a FeCoB2(0 1 0) slab [Pmc2_1] (11.7 Å film) was studied in GGA-PBEsol, where its electronic DOS in a window of about ±0.2 eV centered on the Fermi energy equals 0.726 states/eV per atom, its spin polarization ratio near the Fermi energy equals -36.94 % and its largest local magnetic moment (spin contribution) equals 1.966 μB.

Within GGA-PBEsol, a 2D sheet of 3R-NbS2 (4 layers) is found to have an electronic DOS in a window of about ±0.2 eV centered on the Fermi energy of 0.923 states/eV per atom.

A (111)-oriented film of Sc (about 8 Å thick, with Zr for the outermost Sc) was studied in GGA-PBE, where its electronic DOS in a window of about ±0.2 eV centered on the Fermi energy equals 2.449 states/eV per atom.

The (110) surface of Cr2CoAl [F-43m] (6.1 Å film) was studied in GGA-PBE (remark: doubtful), where its electronic DOS in a window of about ±0.2 eV centered on the Fermi energy equals 1.553 states/eV per atom.

a CoNi2Si6(1 0 0) slab [Immm] (5.7 Å film) was studied in r²SCAN (remark: doubtful), where its electronic DOS in a window of about ±0.2 eV centered on the Fermi energy equals 0.491 states/eV per atom.

A sheet of HfSeTe [P3m1] (2 layers) was studied in rev-vdW-DF2, where its electronic DOS in a window of about ±0.2 eV centered on the Fermi energy equals 0.151 states/eV per atom.

a CuSnO2(1 0 0) slab [P4/nmm] (7.6 Å film) was studied in GGA-PBE, where its electronic DOS in a window of about ±0.2 eV centered on the Fermi energy equals 0.362 states/eV per atom.

A (110)-oriented film of GaSb (about 9 Å thick, with N for the outermost Sb) was studied in GGA-PBE, where its electronic DOS in a window of about ±0.2 eV centered on the Fermi energy equals 0.624 states/eV per atom.